DFT results

single N-for-O substitution in amorphous-phase Ga2O3, at an O site originally bonded to Ga at 1.83 Å, Ga at 1.91 Å, Ga at 1.92 Å by DD-PBE0 (remark: a learned potential made the glass; not checked against measurements, and a related check on crystals missed; one site in one model) → (+1/−1) charge transition level below the CBM 2.34 eV, (+1/−1) charge transition level above the VBM 2.40 eV